- indium gallium arsenide InGa7As8 (space group F-43m, no. 216): AMSET without the carriers' screening of phonons (r2SCAN's bands fitted to HSE06's, with spin-orbit coupling) relative contribution of polar optical phonons to hole scattering in the pure crystal at 600 K 84 %, best-to-worst-axis S²σ ratio at 600 K from AMSET, at the hole concentration that maximises the best-axis S²σ 1.0, AMSET best-axis power factor S²σ at optimal hole doping at 600 K 39.0 μW/(cm K²), σ (p = 10¹⁹ cm⁻³, 600 K, AMSET) 114 S/cm, hole mobility at p = 10¹⁹ cm⁻³ and 600 K (AMSET) 71 cm² V⁻¹ s⁻¹
- Sr3B2N4 (space group Pm-3m, no. 221): perturbation theory (r2SCAN) AMSET input high-frequency relative permittivity 3.9
- thallium molybdenum sulfide TlMo3S3 (space group P6_3/m, no. 176): r2SCAN+rVV10 atomic volume 20.5 Å3/atom
- Sc2SiO5 (space group P2_1/c, no. 14): HSE06 calculated band gap E_g 5.98 eV
- β-Sr2GeN2: r²SCAN formation energy per atom -0.81 eV per atom
- lanthanum iron oxide La3FeO6 (space group Cmc2_1, no. 36): HSE06, on the structure from r2SCAN+U, of the electrons alone, at long wavelengths linear birefringence 0.036, refractive index 1.989
- Na2PO3 (space group C2/m): HSE06 total magnetic moment per atom 0.00 μB per atom
- HgAu3I3 (space group C2/m): HSE06 calculated band gap E_g 0.92 eV
- barium cobalt aluminum fluoride Ba2Co2AlF11 (space group P3_2, no. 145): r2SCAN+U minimum optical phonon frequency at q = 0 39 cm^-1
- ScOsSi (space group P-62m), no spin: r²SCAN atomic volume 15.3 Å3/atom
- cristobalite-type GeO2 (space group P4_12_12, no. 92): r²SCAN crystal density 3.94 g/cm3, formation energy ΔE_cp relative to the most competing phases 72 meV atom⁻¹, cohesive energy (E_coh) 4.93 eV per atom; vs experiment: GeO2 (phase not stated): density 4.25 g/cm³; GeO2 (tetragonal, P42/mnm): cohesive energy 4.9919 eV per atom (0 K)
- PbSb2Te4 (space group R-3m, no. 166): Boltzmann equation in r2SCAN+rVV10 coherence fraction κ_C/(κ_P + κ_C) at room temperature from r2SCAN BTE calculations 18.53 %, max-to-min anisotropy ratio of the phonon thermal conductivity at room temperature from r²SCAN BTE calculations 2.35, κ_lat along the lowest-conductivity axis (T = 300 K, BTE, r²SCAN) 0.56 W m⁻¹ K⁻¹, mean relative phonon linewidth at room temperature (BTE, r2SCAN) 3.89 %, average lattice thermal conductivity at room temperature from the Boltzmann transport equation with r2SCAN 1.06 W m⁻¹ K⁻¹